| Compound | Space group | System | Functional | Remark | Result |
|---|---|---|---|---|---|
| wurtzite GaN | - | Si substituting for Ga, charge +1, C3v symmetry, local vibrational mode: the 2nd highest of 5, mostly of atoms other than the defect's Si | PBEsol at r2SCAN's lattice | may lie within the host's longitudinal optical band | harmonic frequency 749 1/cm |
| monoclinic HfO₂ | - | complex formed by an interstitial N atom and Sn substituting for Hf, charge +2, C1 symmetry, local vibrational mode: the 2nd highest of 2, an asymmetric O-N-O stretch | PBEsol at r2SCAN's lattice | its lab check passed, but had no case like this | harmonic frequency 934 1/cm |
| β-Si3N4(0001) with 6.0 NH2 and 6.0 NH per nm² | - | loss peak (mostly the bend of NH bonded to two Si) in the infrared difference spectrum (after less before, reacting groups only, field normal to the surface, 20 cm-1 line width) of the step N-H* + MoF6 → N-MoF5* + HF, 1.5 nm² cell | r2SCAN+rVV10 | such values missed their lab check in r2SCAN+rVV10; the product may have lower forms | harmonic vibrational frequency 1226 1/cm |
| 4H-SiC | - | complex formed by B substituting for Si and Al substituting for Si, 4H polytype, charge -1, Cs symmetry, local vibrational mode: the 2nd highest of 3, mostly of atoms other than the defect's B, in a phonon gap | HSE06 at r2SCAN's lattice | its lab check passed, but had no case like this | harmonic frequency 716 1/cm |
| Q³ α-cristobalite SiO₂(101) surface (4.9 SiOH nm⁻²) | - | gain peak (mostly the C-H stretch of CH bonded to two C and Hf) in the infrared difference spectrum (after less before, reacting groups only, field normal to the surface, 20 cm-1 line width) of the step O-H* + Hf(MeCp)2Me(OMe) → O-Hf(MeCp)2(OMe)* + CH4, in-plane cell area of 1.6 nm² | r2SCAN+rVV10 | such values missed their lab check in r2SCAN+rVV10; the product may have lower forms | harmonic vibrational frequency 3235 1/cm |
| clean Si(111)-2×2 with adatoms | - | band of the Si-H stretch of SiH bonded to three Si (one mode per cell) at the reacting site after the step GeH4(g) → GeH3* + H* (at an adatom and the nearest rest atom (bare Si and bare Si)), in-plane cell area of 1.5 nm² | PBEsol | the product may have lower forms | harmonic vibrational frequency 2089 1/cm |
| α-Al₂O₃(0001) (hydroxylated, bridging OH: 15.3 nm⁻²) | - | loss peak (mostly the O-H stretch of OH bonded to two Al; the lower in wavenumber of 2 such) in the infrared difference spectrum (after less before, reacting groups only, field normal to the surface, 20 cm-1 line width) of the step O-H* + HfI4 → O-HfI3* + HI, in-plane cell area of 1.4 nm² | r2SCAN+rVV10 | such values missed their lab check in r2SCAN+rVV10; the product may have lower forms | harmonic vibrational frequency 3810 1/cm |
| Ge(100)-(2×1):H with one H bonded to each Ge of every dimer | - | band of the skeletal bend at N bonded to two C and Ge (mixed with the Ge-N stretch of N bonded to two C and Ge; skeletal bend at Ge bonded to three Ge and N; one mode per cell) at the reacting site after the step Ge-H* + SiMe3(NMe2) → Ge-NMe2* + SiHMe3, in-plane cell area of 1.3 nm² | PBEsol | the product may have lower forms | harmonic vibrational frequency 326 1/cm |
| Si₀.₅Ge₀.₅(001)(2×1) with chemisorbed H on all spectator sites | - | band of the umbrella of SiH3 bonded to Si (2 modes per cell) at the reacting site after the step Si2H6(g) → SiH3* + SiH3* (at the two atoms of one dimer (bare Si and bare Si)), in-plane cell area of 2.5 nm² | r2SCAN+rVV10 | the product may have lower forms | harmonic freq. (intensity-weighted avg.) 856 1/cm; ν̃_harm with H replaced by ²H 638 1/cm |
| monoclinic ZrO2 | P21/c | Al on Zr's site next to C on O's site, charge +3, at a 3-fold site of O, C1 symmetry, local vibrational mode: the 3rd highest of 3 | RPBE at r2SCAN's lattice | its lab check passed, but had no case like this; may lie within the host's longitudinal optical band | harmonic frequency 806 1/cm |
| 2H-MoS₂ | No. 194 | complex formed by a S vacancy defect and C substituting for S, 2H polytype, at the measured lattice, charge -2, C3v symmetry, local vibrational mode: the highest of 2, 2-fold degenerate | r²SCAN | - | harmonic frequency 704 1/cm; ω_harm (reduced displacement set for functional comparison) 708 1/cm; ω_harm (¹²C → ¹³C at the defect's C) 678 1/cm |
| gaseous CH2 | - | name: methylene | ωB97X-D3(BJ) | - | harmonic frequency ω_1 (of 3 modes, lowest first) 1073 1/cm; harmonic frequency ω_2 (of 3 modes, lowest first) 3145 1/cm; harmonic frequency ω_3 (of 3 modes, lowest first) 3378 1/cm |
| rocksalt MgO | - | complex formed by an interstitial H atom and N substituting for O, charge 0, C3v symmetry, local vibrational mode: the highest of 2, mainly a stretch of N-H | PBEsol at r2SCAN's lattice | - | harmonic frequency 3304 1/cm |
| AlN(10-10), with one NH2 on each top Al and one H on each top N | - | band of the torsion of CH3 bonded to N (mixed with the torsion of CH3 bonded to C; one mode per cell) at the reacting site after the step N-H* + Hf(NEtMe)4 → N-Hf(NEtMe)3* + HNEtMe, 0.9 nm² cell | PBEsol | the product may have lower forms; less sure, as it couples to atoms that were held | harmonic vibrational frequency 290 1/cm |
| gaseous Co(O)H2⁻ | - | triplet, anion of: dihydridooxocobalt | ωB97X-D3(BJ) | a ground state's spin is unsure | harmonic frequency ω_1 (of 6 modes, lowest first) 310 1/cm; harmonic frequency ω_2 (of 6 modes, lowest first) 388 1/cm; harmonic frequency ω_3 (of 6 modes, lowest first) 521 1/cm; harmonic frequency ω_4 (of 6 modes, lowest first) 906 1/cm; harmonic frequency ω_5 (of 6 modes, lowest first) 1544 1/cm; harmonic frequency ω_6 (of 6 modes, lowest first) 1918 1/cm |
| HfSiO4 | I41/amd | vacancy of Hf next to interstitial H, charge -1, C1 symmetry, local vibrational mode: the highest of 3 found about its light atoms, mainly a stretch of O-H | HSE06 at r2SCAN's lattice | further local modes may be missing | harmonic frequency 3595 1/cm |